Computed values

tetragonal ReTa₄ [#87] by v2-sregTM => D(E) averaged from about 0.2 eV below to about 0.2 eV above E_F 0.801 states/eV per atom
orthorhombic ordered Hf₀.₅Zr₀.₅V₃Ge₂ [#38], +1.2% equibiaxial strain in (001) by PBEsol => ΔE vs. the undeformed cell 3.949 meV/atom, mean in-plane stress σ_∥ (positive = tensile) 3.483 GPa
rhombohedral Pb₃MgS₃Se [#160] by PET-MAD-S 1.6 (machine-learned potential) => formation energy from the elements -0.90 eV per atom
In5P2Sb3 [Imm2] by LDA => formation energy from the elements -0.11 eV per atom
rhombohedral Al₂Mg₃O₆ [#160] by r2SCAN => directional harmonic mean hole mass ⟨1/m_h*⟩⁻¹ 2.966 m_0
cubic Ag₂YAl [#225] by LDA => volume per atom 18.4 Å^3/atom
orthorhombic PdCo₃ [#59] by MS-PBEl => total magnetic moment per atom 1.46 μB per atom
rhombohedral BiRuNaSbO₆ [#146], +2.4% equibiaxial strain in (0001) by r2SCAN => strain perpendicular to the (0001) plane -2.758 %
trigonal ZnCoBa₂O₂S₂ [#156], +1.2% equibiaxial strain in (0001) by MACE-MPA-0 (machine-learned potential) => volume per atom 22.3 Å^3/atom
tetragonal NiCo₂W [#123], +2.4% strain applied along the [001] axis by HSE06 => computed energy gap 0.00 eV
rhombohedral P₄Te₃ [#166] by r²SCAN+rVV10 => volume per atom 22.5 Å^3/atom
beta-W, uniaxial strain ∥ [110]: -1.5%, transverse dimensions constant by MS1 (remark: doubtful) => D(E) averaged from about 0.2 eV below to about 0.2 eV above E_F 0.348 states/eV per atom
cubic Al₄ZrTa [#216] by r2SCAN => spectral reflectance at 589 nm 53.09 %, index of refraction at 589 nm 3.842, optical constant k at λ = 589 nm 3.053, index of refraction at 193 nm 1.371, optical constant k at λ = 193 nm 2.727
orthorhombic CdZn₄La₆Si [#65] by PET-MAD-S 1.6 (machine-learned potential) => formation energy from the elements -0.39 eV per atom
GaAl4Sb5 [I-4m2] by HSE06 => C33 87.02 GPa, C44 41.87 GPa, Poisson's ratio (Voigt–Reuss–Hill average) 0.250, hardness (Vickers, empirical estimate) 5.048 GPa, polycrystalline longitudinal sound velocity 4.740 km/s, speed of sound (shear waves, polycrystal) 2.738 km/s
hexagonal SnCdCa [#194] by PBEsol => formation energy from the elements -0.51 eV per atom